Computed values

Task: estimate the LAK on r2SCAN geometries result for an O atom (bonded to 3 Ga at 1.86 to 2.05 Å) in amorphous InGaZnO4 (cooled at 3 K/ps) (defect-free, quenched sample 5) (remark: such values missed their lab check; a learned potential made the glass).
Answer: nuclear quadrupole coupling constant C_Q of ¹⁷O 3.15 MHz